Calculated properties

Compound; System; Theory; Remark; Result
non-crystalline SiO2 with free OH at an areal density of 1.4 nm⁻²; "etch step (*O)2SiF2 + HF(g) → (*O)SiF3 + *OH (HF breaking the Si-O back bond; once the site has reacted with 1 HF), Si center, neighbors before reaction F (1.58 Å), F (1.58 Å), O (1.59 Å) and O (1.60 Å), scission of the 1.60 Å bond, 1.45 nm² cell"; r2SCAN+rVV10; "one patch of a glass that a learned potential made; one site of one small amorphous model; the surface is metastable, as it has a lower form"; "zero-point vibrational energy (ZPVE) correction to the barrier height from the adsorbed state -0.07 eV; zero-point energy difference, transition state minus isolated reactants 0.00 eV; zero-point contribution to the adsorption energy of the reactant 0.08 eV; ΔZPE_rxn (separated reactants → product) 0.08 eV"
Cl-covered Si(001)-2×1 with rebonded SB steps; reaction SiH2(g) + Cl* → SiH2Cl* (insertion in a surface bond) at a surface Si atom that is rebonded to a step, 4.73 nm² cell; r2SCAN+rVV10; -; ZPE(TS) − ZPE(adsorbed state) -0.06 eV
4H-SiC(000-1) with all other surface sites terminated by H; "reaction SiH2Cl* + H* → SiH2* + HCl(g) (elimination from an adsorbed fragment; the group's Cl leaves with the other site's H, and its Si atom bonds to that site) at two neighbouring top atoms (C-SiH2Cl and C-H), in-plane supercell area of 0.98 nm²"; r2SCAN+rVV10; -; "zero-point correction to the activation barrier -0.11 eV; zero-point correction to the reaction energy (to the separated products) -0.16 eV"
Cu(111) with 1.1×10¹⁴ I/cm² on its terrace; etch step *CuI + *I → CuI2(g) (the Cu is an adatom, and takes I from the terrace), surface area of 0.88 nm² per cell; r2SCAN+rVV10; -; ZPE correction to the activation energy -0.01 eV